DFT results

GGA-PBEsol run on Rb2Na2MgZn3P4 (Fmm2) (remark: doubtful) finished: mean high-frequency relative permittivity = 8.408, long-wavelength refractive index n_∞ averaged over polarisation directions = 2.900
r²SCAN run on CsRbPbZn2S4 (Cm) finished: mean high-frequency relative permittivity = 5.033, long-wavelength refractive index n_∞ averaged over polarisation directions = 2.243
r²SCAN run on GaAlO3 (Cm) finished: mean high-frequency relative permittivity = 2.747, long-wavelength refractive index n_∞ averaged over polarisation directions = 1.657
GGA-PBEsol run on KVBr4Cl2 (I-4m2) (remark: doubtful) finished: mean high-frequency relative permittivity = 8.412, long-wavelength refractive index n_∞ averaged over polarisation directions = 2.900
r2SCAN+D3(BJ) run on KNa3H2O2Cl2 (Pm) finished: mean high-frequency relative permittivity = 2.351, long-wavelength refractive index n_∞ averaged over polarisation directions = 1.533
r2SCAN+D3(BJ)-ATM run on Sc6WO12 (R-3) finished: mean high-frequency relative permittivity = 4.814, long-wavelength refractive index n_∞ averaged over polarisation directions = 2.194, Δn (n_e − n_o) = -0.051
GGA-PBEsol run on Rb2KNa3F6 (C2) finished: mean high-frequency relative permittivity = 2.009, long-wavelength refractive index n_∞ averaged over polarisation directions = 1.417
GGA-PBEsol run on Au2Al2SeS3 (P1) (remark: doubtful) finished: mean high-frequency relative permittivity = 9.474, long-wavelength refractive index n_∞ averaged over polarisation directions = 3.078
r2SCAN+D4 run on RbLi2BiCl6 (R-3) finished: mean high-frequency relative permittivity = 2.711, long-wavelength refractive index n_∞ averaged over polarisation directions = 1.647, Δn (n_e − n_o) = -0.162
r2SCAN+D4 run on isokite (CaMgPO4F), applied [100]–[010] shear of +2.25% finished: mean high-frequency relative permittivity = 2.623, long-wavelength refractive index n_∞ averaged over polarisation directions = 1.619; vs experiment: unstrained CaMgPO4F (isokite, C2/c): refractive index 1.594 (at 589 nm, monoclinic)
GGA-PBEsol run on Sr2PtSe (P4/mmm) (remark: doubtful) finished: mean high-frequency relative permittivity = 8.603, long-wavelength refractive index n_∞ averaged over polarisation directions = 2.933
r²SCAN run on orthorhombic barium silicide, (010) plane strained biaxially by +1.6%, remaining dimensions unchanged (remark: doubtful) finished: mean high-frequency relative permittivity = 9.824, long-wavelength refractive index n_∞ averaged over polarisation directions = 3.134